DFT results

## Ta2N in #162, argon trapped by the nitrogen vacancy, lowest of the inequivalent N sites, Ar coordinated by 4 Ta and 2 N, host Ta relaxed off the lattice sites
PBEsol on rescaled r2SCAN geometries results
remark: not checked against measurements; the lowest interstitial has a host atom off its site, which may take a high barrier to reach; in the undisturbed crystal it would dissolve less, bind to vacancies more strongly and perhaps move faster
interstitial Ar–vacancy binding energy without zero-point correction (positive = attractive): 1.22 eV
Ar–vacancy binding energy (relative to interstitial Ar, positive for attraction, with r2SCAN ZPE correction): 1.21 eV

## AuAl2 in Fm-3m, Ar trapped at a vacancy of Au, Ar next to 8 Al
RPBE on rescaled r2SCAN geometries results
remark: not checked against measurements
interstitial Ar–vacancy binding energy without zero-point correction (positive = attractive): 1.94 eV
Ar–vacancy binding energy (relative to interstitial Ar, positive for attraction, with r2SCAN ZPE correction): 1.95 eV

## ScAl in Pm-3m, Ar trapped at a vacancy of Sc, Ar next to 8 Al and 6 Sc
PBEsol on rescaled r2SCAN geometries results
remark: not checked against measurements
interstitial Ar–vacancy binding energy without zero-point correction (positive = attractive): 3.51 eV
Ar–vacancy binding energy (relative to interstitial Ar, positive for attraction, with r2SCAN ZPE correction): 3.53 eV